First-principles data

trigonal Ni$_2$MgO$_3$ (space group P$\bar{3}$m1, #164), (10$\bar{1}$0) slab, film thickness 10.3 Å
functional: PW91
maximum site-projected spin moment: 1.516 Bohr magnetons

InAl4P3As2 (space group R3m), neutral Al vacancy (site 1 of 4), 40-atom cell
functional: r2SCAN meta-GGA
average outward relaxation of the first-neighbor shell around the defect: 0.020 Å
maximum displacement of a host atom from its unrelaxed position: 0.334 Å

orthorhombic ordered Ge$_{1.5}$Si$_{1.5}$N$_4$ (space group Imm2, #44), Ga atom occupying a Ge lattice site (6-fold site), on 1 of 6 sublattice sites
functional: AM05
remark: doubtful
net spin magnetisation per cell: 0.001 Bohr magnetons
maximum site-projected spin moment: 0.000 Bohr magnetons

tetragonal Mo$_5$As$_4$ (space group I4/m, #87), (110) slab, film thickness 6.8 Å
functional: r2SCAN meta-GGA
remark: doubtful: it includes the strain energy of another functional's geometry
γ$_{surf}$: 1.18 J m⁻²

rhombohedral PdCo$_3$GeSi$_3$ (space group R3, #146), Pb atom occupying a Ge lattice site, on 1 of 4 sublattice sites
functional: DFT (PBEsol)
lattice constant a: 6.420 Å
lattice parameter c: 8.102 Å
average bond length at the dopant site (13 nearest neighbors): 2.754 Å
per-atom volume change ΔV/V$_0$: 2.984 %

monoclinic Cd$_4$BeSe$_2$Te$_3$ (space group Cm, #8)
functional: r2SCAN meta-GGA
electron effective mass m*: 0.12 m_0

Sn$_3$Ce, (111) film, approximately 8 Å thick, with La on the outermost Ce sites
functional: DFT (PBEsol)
work function: 3.85 eV

cubic ordered Sc$_{0.25}$In$_{0.75}$N (space group Pm$\bar{3}$m, #221)
functional: DFT (PBEsol)
lattice constant a: 4.605 Å

orthorhombic Ga$_2$ZrScGe$_2$ (space group Amm2, #38), (010) slab, film thickness 9.7 Å
functional: DFT (PBEsol)
work function: 4.14 eV

orthorhombic SnWS$_4$ (space group Imma, #74)
functional: r2SCAN+D3(BJ)
E$_f$: -0.57 eV per atom

triclinic Ga$_2$AlIn$_3$P$_5$As (space group P1, #1)
functional: PET-OMAD-S (machine-learned potential)
cell volume per atom: 23.1 Å3/atom

wurtzite InSb (space group P6$_3$mc, #186), (11$\bar{2}$0) slab, film thickness 11.4 Å
functional: DFT-LDA
computed electronic band gap: 0.80 eV
expt.: bulk InSb (zincblende, F-43m): band gap = 0.17 eV (300 K)